Calculations on an O vacancy in amorphous InGaZnO4 (168-atom sample no. 5, Fermi level at the conduction band minimum, against ½O2) with HSE06 (relaxed in HSE06) (remark: a learned potential made the glass; not checked against measurements) yield a formation energy at the most stable site (charge 0) of 2.71 eV.